Computed values

We ran GGA-PBEsol on Ta₄N₃ (tantalum nitride) [I4/mmm] (+2.4% [001] uniaxial strain) and found that its volume is 11.8 Å³/atom.
When Nb₂MoRu intermetallic [P4/mmm] is calculated with GGA-PBEsol, the volume is 15.8 Å³/atom.
We ran vdW-DF2 on Lu3ScS8 [P1] and found that its directional harmonic mean hole mass ⟨1/mh*⟩⁻¹ is 0.929 m0.
When Ta₄Ti₂C₃ (tantalum titanium carbide) [P31m] is calculated with GGA-PBEsol, the volume is 13.3 Å³/atom.
We ran LDA on AgSnBi intermetallic [F4̄3m] and found that its ΔHf is 0.04 eV/atom.
When V2AuC [R3m] is calculated with r²SCAN, the (ρλ)_ab is 10.54 10⁻¹⁶ Ω m² and the ρλ figure of merit for c-axis transport is 16.57 10⁻¹⁶ Ω m².
We ran LDA on CaGeN [P4/nmm] and found that its calculated VBM–CBM gap is 0.00 eV.
We ran OFR2 on Ni₇Au intermetallic [Fm3̄m] and found that its density of states within about 0.2 eV of the Fermi energy is 1.530 states/eV per atom, its degree of spin polarisation around EF is -79.79 % and its maximum site-projected spin moment is 0.690 μB.
We ran r²SCAN on Ta₃MoO₆ (tantalum molybdenum oxide) [R3] (fixed V₃MoO₆ cell) and found that its calculated VBM–CBM gap is 0.00 eV.
When Na₃EuBi₂S₆ (sodium europium bismuth sulfide) [C2/m] is calculated with HSE06 (remark: doubtful), the calculated VBM–CBM gap is 0.75 eV.
We ran r²SCAN on NbWSSe₃ [P3m1] and found that its density of states within about 0.2 eV of the Fermi energy is 0.440 states/eV per atom.
When TlLiCd₃O₄ (thallium lithium cadmium oxide) [Cm] is calculated with HSE06, the ΔHf is -1.04 eV/atom.
When Na₂SiSeO₆ [R3] (under biaxial strain of +2.25% in the (112̄0) plane) is calculated with r²SCAN-L, the volume is 10.9 Å³/atom.
When In₂ZrF₆ (indium zirconium fluoride) [P3̄m1] is calculated with optB88-vdW, the effective mass of electrons is 0.65 m0.
When SnSi3 [Imm2] (-0.8% uniaxial strain along [001]) is calculated with HSE06, the volume is 23.2 Å³/atom.
When HfTaNbIr intermetallic [F4̄3m] is calculated with optB88-vdW, the volume is 17.5 Å³/atom.